First-principles data

DFT (PBEsol) gives vanadium replacing Hf in Mg₂HfSnO₆ (No. 146) (1 out of 4) a net spin magnetization integrated over the cell of 1 Bohr magnetons and a largest atomic spin magnetic moment of 0.803 Bohr magnetons.

BEEF-vdW predicts that the Pb₃CdSeTe₃ (010) surface (No. 8) (11.0 Å thick layer) (remark: doubtful: it includes the strain energy of another functional's geometry) has an E_surf of 0.35 J m-2.

r2SCAN meta-GGA gives Tl substituting for Al in 2H-CuAlO2 (P63/mmc) (1 in 18) an energy of substitution of 8.54 eV.

HSE06 hybrid DFT gives Cd₅OS₄ (No. 119) a calculated largest gap near EF of 1.708 eV and a calculated HOMO-LUMO gap of 1.708 eV.

r2SCAN+rVV10 gives Zr₂RuPd (No. 123) a D(E) averaged from about 0.4 eV below to about 0.4 eV above EF of 0.792 states/eV per atom.

DFT (PBEsol) predicts that Y₂ScGa₃O₉ (No. 173) has an energy of mixing ΔE_mix (reference states: YGaO₃ and ScGaO₃, both in space group P63cm) of 0.454 meV atom⁻¹.

DFT (PBEsol) gives the Mg₂B (112̄0) surface (No. 164) (6.3 Å thick layer) an E_surf of 1.24 J m-2.

HSE06 hybrid DFT gives a neutral In-on-Al antisite in In2Ga3AlAs6 (Pmm2) (48-atom cell) an avg. 1NN radial relaxation around the defect (+ outward, − inward) of 0.136 Å and a largest displacement of a host atom of 0.141 Å.

r2SCAN meta-GGA gives Na substituting for Sb (6-fold site) in Sb4Te3 (R-3m) (1 in 16) a length of lattice vector a of 4.311 Å, a cell parameter along the c axis of 42.33 Å, a ⟨d⟩ from the doped site to its 6 NNs of 3.131 Å and an atomic volume change ΔΩ/Ω0 of -2.722 %.

r2SCAN meta-GGA predicts that the Mo_Nb defect in Nb₂Cr₃Fe (No. 166) (1 out of 8) has an energy of substitution of 0.41 eV.

HSE12s+SOC gives the Ba₂AuN (112̄0) surface (No. 166) (10.0 Å thick layer) an ionization energy of 3.01 eV.

SCAN+rVV10 predicts that the Ga_Mo defect in tetragonal strontium molybdate (1 out of 4) has a net spin magnetization integrated over the cell of 3 Bohr magnetons and a largest atomic spin magnetic moment of 0.607 Bohr magnetons.

DFT (PBEsol) gives the (001) surface of LaPd2Au (Pmma) (13.7 Å film) a D(E) averaged from about 0.2 eV below to about 0.2 eV above EF of 0.430 states/eV per atom.

DFT (PBEsol) gives TiNb₃C₂N₂ (No. 160) a D(E) averaged from about 0.4 eV below to about 0.4 eV above EF of 0.331 states/eV per atom.

HSE06+D3(BJ) gives a two-dimensional crystal of Pd₅SnSe₂ (No. 139) (1-layer slab) a vacuum work function of 5.11 eV.

r2SCAN meta-GGA predicts that the (10-11) surface of Na2ThAs2 (P-3m1) (10.3 Å film) has a calculated band-gap energy of 0.28 eV.

DFT-LDA predicts that Ge substituting for Sb (site 2 of 2) in RbKSb2S4 (C2) (1 in 8) has a calculated HOMO-LUMO gap of 0.282 eV.

r2SCAN meta-GGA gives the Mg_Ag defect (13-fold site) in Ag₂Cu₃ (No. 129) (1 out of 16) a D(E) averaged from about 0.4 eV below to about 0.4 eV above EF of 0.285 states/eV per atom.

DFT (PBEsol) gives Zr₂PtGe (No. 11) a D(E) averaged from about 0.2 eV below to about 0.2 eV above EF of 0.783 states/eV per atom.

DFT-LDA predicts that a two-dimensional crystal of LaBrI₂ (No. 63) (2-layer stack) has an ionization energy of 6.39 eV.

BEEF-vdW predicts that Ga₇CuTe₉ (No. 1) (distant dopant pair) (remark: doubtful: it includes the strain energy of another functional's geometry) has a binding energy Eb of the defect pair (negative for attraction) of -2.610 eV.

HSE06 hybrid DFT predicts that the Cs₂Ga₂As₂O (110) surface (No. 12) (3.8 Å thick layer) has an ionization energy of 3.48 eV.

r2SCAN meta-GGA gives Nb₂CN (No. 44) a K0 of 303 GPa.

DFT-LDA predicts that the Ni_Ge[0] defect in SrNiSn₂Ge (No. 107) (cell size N_atoms = 25) has a D(E) averaged from about 0.4 eV below to about 0.4 eV above EF of 0.434 states/eV per atom.

HSE06 hybrid DFT predicts that the Mn_Mo defect in alpha-molybdenum trioxide (No. 62) (doped with 12.5% manganese) has a calculated largest gap near EF of 1.816 eV, a calculated HOMO-LUMO gap of 1.816 eV, a net spin magnetization integrated over the cell of 1 Bohr magnetons and a largest atomic spin magnetic moment of 1.172 Bohr magnetons. As measured, undoped MoO3 (α, orthorhombic, Pnma) has an optical gap of 3.1 eV (powder, 298 K, approximate, UV-Vis diffuse reflectance).

r2SCAN meta-GGA predicts that the Hᵢ[0] defect in Y₆Al₂N (No. 225) (cell size N_atoms = 36) has a D(E) averaged from about 0.4 eV below to about 0.4 eV above EF of 0.764 states/eV per atom.

r2SCAN meta-GGA predicts that the Ru_In defect (site 1 of 7) in In₇P₄As₃ (No. 160) (1 out of 21) has a length of lattice vector a of 4.227 Å, a cell parameter along the c axis of 72.11 Å, a ⟨d⟩ from the doped site to its 4 NNs of 2.341 Å and an atomic volume change ΔΩ/Ω0 of -1.167 %.

HSE06 hybrid DFT predicts that the Ag_Ru defect (site 2 of 2) in Ru₃Pt₅ (No. 123) (doped with 16.7% silver) has a D(E) averaged from about 0.4 eV below to about 0.4 eV above EF of 0.844 states/eV per atom.

HSE06 hybrid DFT predicts that a (112̄0) surface slab of La₂NiCuO₆ (approx. thickness 11 Å, S instead of the outermost O) has a calculated band-gap energy of 0.00 eV.

DFT (PBEsol) predicts that the Vac_C[0] defect (site 3 of 4) in M-carbon (C) (No. 12) (32-site supercell, all Δμ = 0 relative to the elemental phases) has a formation enthalpy of 5.88 eV.

HSE06 hybrid DFT gives a (100) film of NbFe4B2 (about 8 Å thick (on the ordered crystal's own axes), with Co for the outermost Fe) a calculated band-gap energy of 0.00 eV.

DFT-LDA predicts that the (100) surface of SrAg2Bi2 (P4/nmm) (7.1 Å film) (remark: doubtful: it includes the strain energy of another functional's geometry) has an E_surf of 0.73 J m-2.